Calculated properties

Compound, Symmetry, Case, Functional, E_vac − EF [eV]
CaGa₃Al, #107, "(100) surface plane, 13.0 Å thick", OFR2, 3.88
La₃Rh₂PtSn₃, #189, "(101̄0) surface plane, 12.9 Å thick", vdW-DF2, 3.17
marcasite-type OsTe₂, -, "(100) surface plane, 5.3 Å thick", DFT (PBEsol), 4.67
MgLaYAg, P4mm, "(110) surface, 7.9 Å film", MS-PBEl, 3.18
LaPtAl, #62, "(001) surface plane, 11.7 Å thick", MS-PBEl, 2.63
VMo, P4/nmm, "(110) surface, 10.8 Å film", r2SCAN+D3(BJ)+SOC, 4.68
Nb₂Co, -, "film, in (101) orientation,, about 10 Å thick, with iron in place of the outermost cobalt", SG4, 4.11
Cu₂MoBr₆, #148, "two-dimensional (2D) nanosheet, 1 monolayer", TM, 5.74
TaMnPt₂, #139, "(100) surface plane, 3.9 Å thick", DFT (PBEsol), 4.80
Ti₂WRh, #123, "(110) surface plane, 8.7 Å thick", r2SCAN+rVV10, 4.57
Ir₂Co, -, "film, in (110) orientation,, slab thickness ca. 9 Å, Miller indices {100} in the underlying cubic lattice, Ni substitution at the outermost Co positions", DFT (PBEsol), 5.46
Mo5Pt4, I4/mmm, "(110) surface, 17.7 Å film", DFT (PBEsol), 4.64
CaMgCu, #189, "(101̄0) surface plane, 6.5 Å thick", r2SCAN+D3(BJ)-ATM, 2.79
Sr2MgIn2, P4/mbm, "(100) surface, 7.9 Å film", hybrid DFT (HSE06), 2.61
Co₃Al₄, #166, "(0001) surface plane, 12.8 Å thick", hybrid DFT (HSE06), 4.37
MoIr₄Cu₃Al₄, #5, "(100) surface plane, 4.1 Å thick", vdW-DF, 4.44
V₂Mo, #139, "(110) surface plane, 10.6 Å thick", r2SCAN+SOC, 4.75
In₅AlAs₃Sb₃, #38, "(010) surface plane, 8.6 Å thick", DFT (LDA), 4.57
Ba₄PdCuZn₂, #187, "(112̄0) surface plane, 11.2 Å thick", DFT (r2SCAN), 2.50
RhNiCuGa, #216, "(110) surface plane, 10.2 Å thick", hybrid DFT (HSE06), 4.79
TaMo₂Se₆, #8, "two-dimensional (2D) nanosheet, 1 monolayer", r2SCAN+D3(BJ), 5.46
Zr₂Ni₂In, #65, "(110) surface plane, 11.3 Å thick", r2SCAN+rVV10, 3.77
Sc₂Sb, #129, "(101) surface plane, 7.3 Å thick", SOGGA, 2.55
TaNbAu₂, #35, "(010) surface plane, 6.3 Å thick", MS-B86bl, 4.32